Computed values

r2SCAN meta-GGA predicts that tetragonal HgAg2Mg in I-4m2 has a phonon-limited resistivity at 300 K along the best direction of 5.52 μΩ cm.
DFT (PBEsol) gives hexagonal CuSr in P63/mmc a phonon-limited resistivity at 300 K along the best direction of 10.83 μΩ cm, a ratio of the highest to the lowest resistivity by direction of 1.28, a phonon-limited resistivity at 77 K by Ziman's formula of 2.48 μΩ cm, a rise of the phonon-limited resistivity with temperature at 300 K of 0.348 % per K, a Drude lifetime of the electrons at 300 K of 27.9 fs and a plasma energy in PBEsol of 3.72 eV.